Nb2Si (space group Pnma, no. 62) was studied in r²SCAN, where its incompressibility equals 197 GPa. CoGaAl2O6 (space group Pc, no. 7) was studied in r²SCAN, where its incompressibility equals 253 GPa. ZrTiN2 (space group P6_3/mmc, no. 194) was studied in r²SCAN, where its incompressibility equals 260 GPa. Within r²SCAN, KVN2 (space group R3, no. 146) is found to have an incompressibility of 46 GPa. AgF3 (silver(III) fluoride) (space group P6_122, no. 178) was studied in r²SCAN, where its incompressibility equals 37 GPa. TlBa4Mo5O20 (space group I4_1/a, no. 88) was studied in r2SCAN+U, where its incompressibility equals 61 GPa. Ag5V2O8 (space group P1, no. 1) was studied in r²SCAN, where its incompressibility equals 54 GPa. Rb2Hg2PdI8 (space group C2/m, no. 12) was studied in r2SCAN+rVV10, where its incompressibility equals 13 GPa. Within r²SCAN, NaTi9Ta4NS25 (space group P3) is found to have an incompressibility of 23 GPa. Within r²SCAN, LiNi5Sn3 (space group P6322) is found to have an incompressibility of 136 GPa. ThMn7Pt24 (space group P4/mmm, no. 123) was studied in r²SCAN, where its incompressibility equals 208 GPa. Zn3RuW4O16 (space group P2/c, no. 13) was studied in r2SCAN+U, where its incompressibility equals 175 GPa. ZrTaC2 (space group R-3m, no. 166) was studied in r²SCAN, where its incompressibility equals 284 GPa. Th3As4 (space group R-3m, no. 166) was studied in r2SCAN+rVV10, where its incompressibility equals 73 GPa. Within r²SCAN, ScHf6N9 (space group C2/m, no. 12) is found to have an incompressibility of 242 GPa. Co6Zn2CN (space group P4/mmm) was studied in r²SCAN, where its incompressibility equals 221 GPa.